{"compound": "KBr(100) [Fm-3m] on top of InSb(100) [F-43m]", "method": "r²SCAN+rVV10", "work of separation [J/m²]": 0.302, "shortest distance across [Å]": 3.17, "interface dipole [eV]": -1.14}
{"compound": "GeS2(001) [P21/c]/ZnO(10-10) [P63mc] stack", "method": "r²SCAN+rVV10 with HSE06 band edges", "valence offset (film less substrate) [eV]": -0.253, "conduction offset (film less substrate) [eV]": 0.684}
{"compound": "P6/mmm LaGa2(0001) on P63mc AlN(11-20)", "method": "r²SCAN+rVV10", "shortest distance across [Å]": 2.38, "interface dipole [eV]": -0.458}
{"compound": "Ta3Zn", "space_group": "Fm-3m", "method": "DFT (r2SCAN)", "formation energy [eV/atom]": 0.14}
{"compound": "CaHfO3", "space_group": "R-3, #148", "method": "DD-RSH-CAM with spin-orbit coupling", "theoretical excess of the least direct gap over the band gap by DD-RSH-CAM [eV]": 0.07}
{"compound": "La(0001) [P63/mmc] on top of CaO(100) [Fm-3m]", "method": "r²SCAN+rVV10", "shortest distance across [Å]": 2.59, "interface dipole [eV]": 2.43}
{"compound": "Bi(01-12)/InSe monolayer", "method": "r²SCAN+rVV10", "unrelaxed work of separation [J/m²]": 0.284, "spacing [Å]": 3.56, "work function of the contact [eV]": 4.11, "change of vacuum level on adding the sheet [eV]": 0.138}
{"compound": "CdS(100) [F-43m]/AgIn5Se8(001) [P-42m] stack", "method": "r²SCAN+rVV10 with HSE06 band edges", "valence offset (film less substrate) [eV]": 0.639, "conduction offset (film less substrate) [eV]": 1.57}
{"compound": "KYS2(10-14) [R-3m] on top of RbErS2(10-14) [R-3m]", "method": "r²SCAN+rVV10", "work of separation [J/m²]": 1.06, "shortest distance across [Å]": 2.75, "interface dipole [eV]": 0.184}
{"compound": "In(110) [I4/mmm] on top of ZrS3(001) [P21/m]", "method": "r²SCAN+rVV10", "shortest distance across [Å]": 2.59, "interface dipole [eV]": -0.973}
{"compound": "α-CTa2", "method": "DFT (r2SCAN)", "formation energy [eV/atom]": -0.70, "measured": "formation enthalpy -51 kcal/mol (298 K)"}
{"compound": "Pt(100) [Fm-3m] on top of GaSb(100) [F-43m]", "method": "r²SCAN+rVV10", "remark": "this method failed a lab check: work of separation", "work of separation [J/m²]": 3.67}
{"compound": "MnIr(112) [P4/mmm]/BaO(100) [Fm-3m] Schottky contact", "method": "r²SCAN+rVV10 with HSE06 band edges", "remark": "this method failed a lab check: a barrier's change between two metals on one substrate", "electron barrier [eV]": 0.427, "hole barrier [eV]": 2.80}
{"compound": "Na(110) [Im-3m] on top of AlN(10-10) [P63mc], fit 2", "method": "r²SCAN+rVV10", "shortest distance across [Å]": 2.50, "interface dipole [eV]": -0.663}
{"compound": "YN(100) [Fm-3m] on top of In2O3(100) [Ia-3]", "method": "r²SCAN+rVV10", "shortest distance across [Å]": 2.10}
{"compound": "BaMoO4(001) [I41/a] on top of SrTiO3(100) [Pm-3m]", "method": "r²SCAN+rVV10", "work of separation [J/m²]": 1.19, "shortest distance across [Å]": 2.16, "interface dipole [eV]": -0.515}